Calculated properties

We ran GGA-PBEsol on the band of the O-H stretch of weakly hydrogen-bonded OH bonded to Hf and Si (one mode per cell) at the reacting site after the step B-O-H* + HfCl4 → B-O-HfCl3* + HCl (earlier: BCl3 binds at O-H and loses Cl as HCl, then H2O replaces the grafted group's Cl with OH, releasing HCl (twice)) on α-cristobalite SiO2(101) with a single-silanol density of 4.9 nm⁻² (1.6 nm² cell) (remark: not checked against measurements; the product may have lower forms; rough, from few k-points) and found that its per-cell infrared absorption intensity summed over x and y in the surface plane is 110 km/mol.